Computed values

## FeO$_6$Sr$_2$Tl$_2$ (space group #139)
PBE+U results
formation energy: -1.94 eV/atom